compound, system, functional, remark, result
Si(110) with hydrogen termination, "reaction SiH3CH3(g) + H* → SiH2CH3* + H2(g) (exchange with a surface group; the molecule's Si atom gives one of its own H atoms to the leaving group, and takes the surface's) at a surface Si atom, 1.25 nm² surface cell", transition-state theory on HSE06-D3(BJ)//r²SCAN+rVV10, not checked against measurements; a lower path may exist, log10 of the barrier-crossing rate in s⁻¹ per vacant site from the gas phase at 400 °C and 1 Torr -13.1; log10 of the barrier-crossing rate in s⁻¹ per vacant site from the gas phase at 600 °C and 1 Torr -9.0; log10 of the barrier-crossing rate in s⁻¹ per vacant site from the gas phase at 800 °C and 1 Torr -6.5; log10 of the barrier-crossing rate in s⁻¹ per vacant site from the gas phase at 1000 °C and 1 Torr -4.6; log10 of the first-order rate constant in s⁻¹ for barrier crossing from the adsorbed state at 400 °C -5.3; log10 of the first-order rate constant in s⁻¹ for barrier crossing from the adsorbed state at 600 °C -1.0
α-cristobalite SiO2(101) with 4.9 single silanols per nm², "etch step (*O)2SiF2 + PF3(g) → (*O)SiF3 + *OPF2 (PF3 breaking the Si-O back bond; once the site has reacted with 1 HF), 1.63 nm² cell", transition-state theory on HSE06-D3(BJ)//r²SCAN+rVV10 with a ωB97M-V cluster correction, r2SCAN+rVV10 missed its lab check on barriers, log₁₀ of the barrier-crossing rate (s⁻¹ per free site) from the gas phase at 25 °C and 1 Torr -29.1; log₁₀ of the barrier-crossing rate (s⁻¹ per free site) from the gas phase at 250 °C and 1 Torr -16.6; log₁₀ of the barrier-crossing rate (s⁻¹ per free site) from the gas phase at 600 °C and 1 Torr -9.7; base-10 logarithm of the first-order rate constant in s⁻¹ for reaction of the adsorbed reactant at 25 °C -22.6; base-10 logarithm of the first-order rate constant in s⁻¹ for reaction of the adsorbed reactant at 250 °C -8.5; base-10 logarithm of the first-order rate constant in s⁻¹ for reaction of the adsorbed reactant at 600 °C -1.0
hydrogen-terminated Si(001)-2×1 surface with one germanium atom just beneath the reaction site, "reaction Si2H6(g) + H* → SiH3* + SiH4(g) (exchange with a surface group; the molecule's Si atom gives one of its own H atoms to the leaving group, and takes the surface's) at a surface Si atom, surface cell area 2.36 nm²", transition-state theory on HSE06-D3(BJ)//r²SCAN+rVV10, not checked against measurements, "log10 r (r in s⁻¹ per free site), from the gas phase at 1 Torr and 400 °C -8.1; log10 r (r in s⁻¹ per free site), from the gas phase at 1 Torr and 600 °C -5.6; log10 r (r in s⁻¹ per free site), from the gas phase at 1 Torr and 800 °C -4.0; log10 r (r in s⁻¹ per free site), from the gas phase at 1 Torr and 1000 °C -2.9; log₁₀ of the first-order rate constant for reaction from the adsorbed state, in s⁻¹, at 400 °C -1.1; log₁₀ of the first-order rate constant for reaction from the adsorbed state, in s⁻¹, at 600 °C 2.0"